Computed values

Formula, Symmetry, System, Method, "Near-Fermi-level density of states (DOS, window half-width ≈ 0.4 eV) [states/eV per atom]"
NbW3S2Se6, No. 44, "neutral missing W atom (next to 6 Se), 24-atom supercell", r2SCAN+rVV10, 0.418
Pt3Al, Pm-3m, "Si substituting for Pt, 4.17% Si", LDA, 0.421